formula	symmetry	theory	elastic tensor component C44 [GPa]	ν_H	polycrystalline longitudinal sound velocity [km/s]	v_t (polycrystal) [km/s]	Debye temperature Θ_D from the average sound velocity [K]
rhombohedral CeCl₆CsK₂	R3	MACE-MPA-0 (machine-learned potential)	3.33	0.370	2.478	1.125	111.6
tetragonal CuLi₂	P4/mmm	MACE-MPA-0 (machine-learned potential)	14.48	0.312	3.917	2.049	277.0
NaLiS	P42/mmc	PET-MAD-S 1.6 (machine-learned potential)	8.54	0.308	5.668	2.983	368.3
cubic InMgZn	F4̄3m	HSE06 hybrid DFT	30.00	0.265	4.020	2.273	268.0
trigonal Cd₄S₃Te	P3m1	PET-OMAD-S (machine-learned potential)	13.43	0.367	3.759	1.722	192.9
rhombohedral BaMgO₈S₂	R3̄	PET-MAD-S 1.6+D3(BJ) (machine-learned potential)	45.98	0.243	5.413	3.152	449.3
Ba2AgAuSb2	P-6m2	PET-OMat-S (machine-learned potential)	20.65	0.248	3.187	1.845	191.4
rhombohedral CdP₄STl₄	R3m	DFT (PBEsol)	20.47	0.310	3.597	1.888	210.2